DFT results

HSE06 on r2SCAN geometries predicts that interstitial Au at the 90° Shockley partial in Si in Fd-3m (Burgers vector 1/6⟨112⟩, line along ⟨110⟩, glide plane (111), core structure: glide set, with the double-period reconstruction, one defect per 15.4 Å of line) (remark: not checked against measurements) has a most stable charge state (at the core, Fermi level at mid-gap) of 1 e, a most stable charge state (in the bulk, Fermi level at mid-gap) of 1 e, a transition level above the bulk valence band (+1/-1, at the core) of 0.83 eV and a transition level above the bulk valence band (+1/-1, in the bulk) of 0.95 eV.
r2SCAN+rVV10 on r2SCAN geometries predicts that an extra tin atom in porous organosilicate glass (SiCOH) with a 2:3 methyl-to-Si ratio (EF at midgap) (remark: not checked against measurements; the glass is a bond-switching model; a higher charge may be more stable; no lower charge was tried) has a most stable charge state of 0.00 e.